Computed values

Calculations on a nanosheet of monoclinic InGaSSe (Cm, monoclinic) (layer number N = 1) with PET-MAD-S 1.6+D3(BJ) (machine-learned potential) yield a cleaving energy of 0.29 J/m².
With SevenNet-0 (machine-learned potential), we obtain for the (11$\bar{2}$0) face of rhombohedral MgBi$_{2}$TiO$_{6}$ (R$\bar{3}$, rhombohedral) (thickness t = 8.5 Å) a surface energy γ of 0.72 J/m².
With MACE-MPA-0 (machine-learned potential), we obtain for tetragonal LaAuAl$_{3}$ (I4mm, tetragonal) a ΔH$_{f}$ of -0.66 eV per atom.
Calculations on a neutral Zn-on-Mg antisite (site 2 of 2) in MgZnO2 (P3m1) (32-atom cell) with DFT-HSE06 yield a calculated largest energy gap near the Fermi level of 3.263 eV and a calculated E$_{LUMO}$ − E$_{HOMO}$ of 3.263 eV. As measured, Mg0.5Zn0.5O (alloy) has a band gap of 4.5 eV (film, metastable solid solution).
Calculations on MnCoBiSb3 (Pm) with SevenNet-l3i5 (machine-learned potential) yield a ΔH$_{f}$ of -0.05 eV per atom.
Calculations on a neutral aluminum vacancy defect (Vac$_{Al}$) in rhombohedral AlGaO$_{3}$ (R3c, rhombohedral) (40 atoms/cell) with DFT (LDA) yield a M$_{tot}$ per cell of 3 μ_B and a largest atomic spin magnetic moment of 0.452 μ_B.
With SCAN, we obtain for a gallium atom occupying a niobium lattice site (Ga$_{Nb}$) in a sheet of NbMoSe$_{4}$ (x_Ga = 25%) an E$_{vac}$ − E$_{F}$ of 5.56 eV.
Calculations on RuRhCoAl3 (Amm2) with DFT-r2SCAN yield a cell volume per atom of 12.6 A^3/atom.
With DFT-PBEsol, we obtain for the (11$\bar{2}$0) face of 1H-CaAlSi (thickness t = 8.4 Å) an E$_{vac}$ − E$_{F}$ of 4.15 eV.
With DFT (LDA), we obtain for a nanosheet of rhombohedral SnAsSe$_{3}$ (R$\bar{3}$, rhombohedral) (2 monolayers) a calculated smallest direct gap of 0.497 eV.
With DFT-PBE, we obtain for the (100) surface of Sc4YN5 (C2/m) (9.4 Å film) a surface energy γ of 2.76 J/m².
With SevenNet-l3i5 (machine-learned potential), we obtain for a mercury atom occupying a silicon lattice site (Hg$_{Si}$) in Heusler Co$_{2}$MnSi (substitution level 1/8) a ΔE$_{sub}$ of 3.08 eV.
Calculations on trigonal Sn$_{3}$S$_{4}$Te$_{2}$ (P3m1, trigonal) with PBE+D3(BJ) yield a cell volume per atom of 24.9 A^3/atom.
Calculations on tetragonal ordered Cd$_{0.5}$Hg$_{0.5}$Te (P$\bar{4}$m2, tetragonal) with DFT-PBEsol yield a cell volume per atom of 34.2 A^3/atom.
With DFT-PBE, we obtain for CsCl-type CoSi (Pm-3m) a unit-cell parameter a of 2.785 angstrom.
Calculations on neutral antisite iron on the palladium sublattice (Fe$_{Pd}$) in rhombohedral FePd (R$\bar{3}$m, rhombohedral) (32 atoms/cell) with DFT-r2SCAN yield an electronic density of states near the Fermi level (within about 0.4 eV) of 0.815 states/eV per atom, a near-E$_{F}$ spin polarization of -67.15 %, a M$_{tot}$ per cell of 57.18 μ_B and a largest atomic spin magnetic moment of 3.276 μ_B.